First-principles data

We ran MACE-MPA-0 (machine-learned potential) on cubic KBaPbNbO6 (space group #216) and found that its formation enthalpy is -2.23 eV/atom.
We ran PBEsol on Ti4C3N (space group R-3m) (-2.25% biaxial strain in the (0001) plane) and found that its DOS within ~0.2 eV of E_F is 0.229 states/eV per atom.
When In2GaAl3N6 (space group P3m1) (at 10 GPa) is calculated with PBEsol, the hole effective mass (harmonic mean over directions) is 0.683 m_0.
We ran PBEsol on tetragonal BaCoFeAs2 (space group #119) (-2% equibiaxial strain in (001)) and found that its lattice parameter along the a axis is 3.787 Å, its unit-cell parameter c is 12.99 Å, its density is 7.168 g/cc, its avg. NN distance r_NN is 2.495 Å, its shortest Ba–neighbor distance in the first coordination shell is 3.319 Å and its maximum first-shell Ba–neighbour separation r_max is 3.787 Å.
We ran AM05 on rhombohedral CdMn2SnO6 (space group #146) and found that its largest local spin magnetic moment μ_spin is 3.962 Bohr magnetons.
We ran PBE+D3 on InGaAlP3 (space group P3m1) and found that its volume per atom is 22.2 Å3/atom.
When SrGa2As2 (space group P21/c) (-3% biaxial strain in the (001) plane, other dimensions held) is calculated with HSE06@PBE (remark: doubtful: the k-points may have missed a band edge, or a crossing of bands), the calculated minimum direct band gap is 1.891 eV.
We ran PBE on trigonal Ge2SiC (space group #156) (P = 12 GPa) and found that its volume per atom is 16.2 Å3/atom.
We ran GW (G0W0 from PBE) on cubic diamond (carbon) (-0.5% equibiaxial strain in (001)) and found that its calculated band gap is 5.47 eV. In the lab, unstrained C (diamond, Fd-3m) shows a band gap of 5.5 eV (298 K).
We ran PBE on beta-quartz silica (-1.2% axial strain in the [1-100] direction) and found that its E_strained − E_unstrained is 0.862 meV per atom and its uniaxial stress (+ tensile, − compressive) is -1.485 GPa.
We ran PBEsol on hexagonal Mg2MoAs2F (space group #187) and found that its formation enthalpy is -0.89 eV/atom.
We ran PBEsol on cubic TiNi4Al (space group #216) and found that its volume per atom is 11.8 Å3/atom.
We ran r2SCAN on tetragonal BaCaTi2O6 (space group #123) (-0.5% axial strain in the [110] direction) and found that its avg. transverse strain ε_T is 0.118 %.
When hexagonal MoPt (space group #187) (-3% equibiaxial strain in (0001)) is calculated with MEAM (force field), the E_strained − E_unstrained is 51.20 meV per atom and the average in-plane stress (σ_xx + σ_yy)/2 (tensile > 0) is -17.49 GPa.
When a sheet of Y2C2IBr (+2% uniaxial strain along a shortest lattice vector) is calculated with r2SCAN, the DOS within ~0.2 eV of E_F is 0.308 states/eV per atom.
When orthorhombic GeSiCSn (space group #25) is calculated with optB88-vdW, the DOS within ~0.2 eV of E_F is 0.329 states/eV per atom and the average Fermi velocity is 7.457 10⁵ m/s.